Simulation summary

transition-state theory on r²SCAN+rVV10 run on amorphous Si3N4 with 4.3 NH2 and 4.3 NH per nm², reaction Mo(MeCp)(CO)2(NO) → Mo(MeCp)(CO)(NO)* + CO (Mo(MeCp)(CO)2(NO) = dicarbonyl(methylcyclopentadienyl)(nitrosyl)molybdenum), 1.16 nm² cell, gas at 10 Pa (remark: not checked against measurements; its edge-sharing tetrahedra may be unusually reactive; one patch of a glass that a learned potential made; the slab has a lower form) finished: Arrhenius activation energy of desorption of the gaseous product (250 °C) = 0.11 eV, log10 of the prefactor of desorption of the gaseous product in s⁻¹ (250 °C) = 13.8, log10 of the rate constant of desorption of the gaseous product in s⁻¹ (250 °C) = 12.8
r²SCAN ΔSCF on r²SCAN+rVV10 geometries run on adsorbate-free Si(100) with buckled Si-Si dimers in a p(2×2) arrangement, surface Si atom (bonded to 3 Si, and to O of the adsorbate; 0.5 Å below the adsorbate-free surface's top heavy atom; one of 2 alike) beside intact adsorbed Ti(OMe)4, areal coverage of 0.85 per square nanometer (remark: its lab check passed, but had no case like this) finished: core-level Si 2p3/2 binding energy (from the vacuum level of the adsorbate-free surface, calibrated to one measured line) = 105.06 eV, core-level Si 2p3/2 binding-energy shift (relative to the substrate's own line) = 0.82 eV, initial-state part of the Si 2p3/2 shift (relative to the substrate's own line) = 0.65 eV, final-state (screening) part of the Si 2p3/2 shift (relative to the substrate's own line) = 0.17 eV
r²SCAN+rVV10 run on HfAl₂O₅ (amorphous), reaction Al-O + NH3 → Al-NH2 + H-O of one molecule with one Al-O bond, scission of a representative 1.85 Å bond, with 5 O around the attacked aluminum and 3 Al around the leaving oxygen, whose other bonds lie 100° and 131° from it (remark: barely checked against measurements; a learned potential made the glass; other bonds change too; probably about 0.2 eV too low, to judge by coupled cluster on molecules; the search is unsure in glasses with a metal; includes the molecule's move from another atom, where it may react more easily) finished: activation barrier (from the molecule's lowest state beside the bond) = 1.83 eV
r²SCAN-D4/SMD//B3LYP-D4 run on HF₂⁻-mediated In–O bond breaking with NH₄⁺ participation in the In₂O₃ model compound In(OH)₂(H₂O)-OIn(OH)₂(H₂O) in water, extra explicit H2O: 3, etchant: 1 mol/L, preassociated, pathway: metal binds incoming ligand first (remark: this method missed its lab check; rough, as its top isn't a saddle; the metal has fewer neighbors than in many solids, so may react far more easily than its film; the metal may hold too few waters; ωB97M-V's barriers on metals are below measured ones; forms with a further bridge, which can be much lower, were left out) finished: Gibbs energy barrier at 25 °C (largest rise from the reactants or any minimum reached first) = 48.9 kJ/mol, log10 of the Eyring rate per bond in s⁻¹ (25 °C, 1 mol/L of preassociated etchant) = 4.2
r²SCAN+rVV10//rev-vdW-DF2 run on the reaction Cu(C2H5)* → Cu(C2H4)* + H* on Cu(111) (remark: the same calculation in rev-vdW-DF2 missed its lab check; the barrier may be too low, as DFT didn't follow the whole path) finished: activation barrier from the adsorbed reactant = 0.75 eV
LAK run on V_O defect in a stack of a-SiO₂ sandwiched between TaN(001) electrodes, with added O at an areal density of 4.0 nm⁻², in amorphous SiO₂, 5.9 Å from the outermost electrode layer at interface 1, site with 2 Si nearest neighbours, areal density 8.0×10¹³ cm⁻² (remark: one site in one model; in the electrode's N vacancy, the O ends in a void beside the site; not checked against measurements) finished: scavenging energy to move this site's O into the electrode (negative if favourable) (between the electrode's inner atoms) = 3.51 eV, scavenging energy to move this site's O into the electrode (negative if favourable) (in a vacancy of N that the electrode already has) = 3.83 eV
a mean-field microkinetic model on rev-vdW-DF2 (worse than guessing on published processes) run on thermal ALD of Al3Sc on Al/Sc-terminated Al3Sc(111) from ScCp3, then Al(CH3)2Cl, then H2, doses: 10 Pa for 2 s then 100 Pa for 10 s then 100 Pa for 10 s, with 5 s purges (remark: this model missed its lab check; the precursor already loosens a ligand as it lands; the model has no sink for the precursor's carbon, so any that stays limits growth; saturation is unsure, as dense layers rebuild the surface; no growth of Al3Sc, with solid C favoured; that may be false, as this functional puts deposition too far uphill; the co-reactant alone keeps depositing its own metal) finished: net Al growth per cycle (300 °C) = 0.14 atoms/nm², net Sc growth per cycle (300 °C) = 0.047 atoms/nm²
PBEsol ΔSCF on r²SCAN+rVV10 geometries run on GaN(101̄0) (clean surface), C atom (in C5H7O2; bonded to 3 H and C; one of 2 alike) of reacted acetylacetone (enol) (split into C5H7O2 (on Ga) and H (on N)), areal coverage of 1.01 per square nanometer (remark: its lab check passed, but had no case like this; other products may be lower) finished: core-level C 1s binding energy (from the vacuum level of the adsorbate-free surface, calibrated to one measured line) = 289.97 eV
DFT-LDA run on perovskite SrTiO3 with 1 Ba for Sr in 4 formula units, (001) film clamped to the lattice of SrRuO3, space group Pm, pseudocubic axes a ≤ b, single domain at 0 K and fixed strain (remark: the same calculation in r2SCAN+rVV10 missed its lab check; for one orientation of the dopants; seems to include a switch that may be irreversible; the cell is polar, so this may be a frozen ferroelectric's response; its symmetry isn't settled; r2SCAN+rVV10 missed a lab check of how strain shifts anatase's soft mode; omits the quantum motion that keeps real SrTiO3 non-polar) finished: polarization induced by 1 MV/cm (normal to the film, in the softer sense) = 39.13 μC/cm², energy density stored at 1 MV/cm (normal to the film, in the softer sense) = 3.58 J/cm³
rev-vdW-DF2 run on reaction Al(N(CH3)2)2(iPr-amd)* → Al(N(CH3)2)2* + iPr-amd* on Al/Ni-terminated NiAl(110), iPr-amd: N,N'-diisopropylacetamidinate (remark: this method missed its lab check; the barrier may be too low, as DFT didn't follow the whole path) finished: activation barrier from the adsorbed reactant = 0.62 eV, energy of the transition state relative to the gas-phase reactant = -1.37 eV
PBE0-D3(BJ)//ωB97X-D3(BJ) run on the gas-phase dissociative ionization e⁻ + Mg(NH2)(NEt2) → Mg(NH2)⁺ + NEt2 + 2 e⁻ (remark: not checked against measurements) finished: thermochemical threshold energy at 0 K = 10.04 eV
B2GP-PLYP-D3(BJ)//ωB97X-D3(BJ) run on removal of one hydrogen atom from an isolated Ni(O)H molecule to leave NiO (remark: not checked against measurements; a ground state's spin is unsure; spin-contaminated) finished: bond dissociation energy at 0 K = 2.39 eV
PBE0-D3(BJ)/SMD//B3LYP-D4 with no outer waters run on the aqueous conversion of [Mg(C4H4O6)(H2O)5] (octahedral, singlet, ligand bound by 1 carboxyl O, protonated at alcohol O ×2) to [Mg(C4H4O6)(H2O)3] (octahedral, singlet, ligand bound by 1 alcohol OH and 2 carboxyl O, protonated at alcohol O and coordinated alcohol O), balanced by liquid water; ligand, in any protonation state: L-tartrate (remark: not checked against measurements) finished: standard Gibbs energy change at 25 °C = -6.4 kJ/mol
HISS run on F on O's site in amorphous InGaZnO4, at an O site originally bonded to Ga at 1.90 Å, Zn at 2.13 Å, In at 2.18 Å, In at 2.25 Å, Fermi level at the conduction band minimum, against ½F2 and ½O2 (remark: a learned potential made the glass; not checked against measurements; one site in one model) finished: formation energy (charge +1) = -0.33 eV, formation energy (charge -1) = 0.31 eV
r²SCAN-D4//ωB97X-D3(BJ) run on gas-phase ion-pair formation e⁻ + Zr(NMe2) → Zr⁺ + NMe2⁻ + e⁻ (remark: not checked against measurements; a ground state's spin is unsure; an atom's spin-orbit lowering may be too small) finished: thermochemical threshold energy at 0 K = 9.37 eV
r²SCAN+rVV10 run on bare Cu2O(111), ligand transfer O* + Hhfac → O-H* + hfac*, which hands hfac to a top Cu atom (originally bonded to 1 O), 1.24 nm² cell finished: zero-point correction to the reaction energy (from the separated reactants to the product) = -0.03 eV
ωB97X-D3(BJ) run on gaseous GeH3(SH)⁻, doublet, anion of: (sulfanyl)germane (remark: the ion is at best metastable) finished: largest H-Ge-S angle = 154 degrees
DFT (r2SCAN) run on tungsten oxide (WO₃) [P2₁/c, #14], B_W center finished: unpaired electrons (charge +3) = 0.0, unpaired electrons (charge +2) = 1, unpaired electrons (charge +1) = 0.0, unpaired electrons (charge -3) = 0.0
rev-vdW-DF2 run on Ir(MeCp) adsorbed on Ir(111) finished: shortest bond from adsorbate Ir to surface Ir = 2.53 Å, longest Ir-C bond length within the adsorbate = 2.24 Å, longest C-C bond length within the adsorbate = 1.49 Å
DFT (PBEsol) run on body-centered cubic Mo, migration of the Mg_Mo–Vac_Mo pair, path: the lowest for long-range travel (remark: a rival form or path lies close; this method missed its lab check) finished: migration volume (positive if pressure raises the barrier) = -0.1 Å³, slope of the migration barrier with tensile biaxial strain in the (110) plane (minimum over orientations) = -49 meV/%, slope of the migration barrier with tensile biaxial strain in the (110) plane (maximum over orientations) = 64 meV/%, slope of the migration barrier with tensile strain under uniaxial stress along [100] (minimum over orientations) = -3 meV/%, slope of the migration barrier with tensile strain under uniaxial stress along [100] (maximum over orientations) = 8 meV/%
transition-state theory on r²SCAN+rVV10 run on amorphous SiO₂ surface with an OH density of 4.1 nm⁻², reaction O-[C4H12NSi]* + RuCp2 → O-Ru(C5H5)* + [C4H12NSi]C5H5 (RuCp2 = bis(cyclopentadienyl)ruthenium) at a full inhibitor layer of bis(dimethylamino)dimethylsilane (bound by SiMe2(NMe2)2 + H* → SiC4H12N* + C2H7N; 2.1 per nm²), 1.45 nm² supercell, gas pressure 10 Pa (remark: not checked against measurements; a higher saddle may lie on the way; from a constrained structure, not a true saddle; one patch of a glass that a learned potential made; the slab has a lower form; with estimated vibrations) finished: log10 of the net rate per site in s⁻¹, ignoring competing reactions (150 °C) = -42.9, log10 of the net rate per site in s⁻¹, ignoring competing reactions (250 °C) = -34.8, log10 of the net rate per site in s⁻¹, ignoring competing reactions (350 °C) = -29.4
ωB97M-V//ωB97X-D3(BJ) run on neutral loss of NH₃ on electron ionization of gaseous CuCl(NH₃) (products: CuCl⁺ + NH₃ + 2 e⁻) (remark: not checked against measurements) finished: thermochemical threshold energy at 0 K = 11.77 eV
r²SCAN+rVV10 on r²SCAN geometries run on interstitially incorporated Zn in amorphous SiO₂, Fermi level at the middle of the band gap (remark: not checked against measurements; a learned potential made the glass; no lower charge was tried) finished: most stable charge state = 0.00 e
ωB97M-V//ωB97X-D3(BJ) run on gaseous Hf(NEtMe)⁺, singlet, cation of: (ethylmethylamido)hafnium finished: electronic energy of the triplet relative to the singlet = 0.60 eV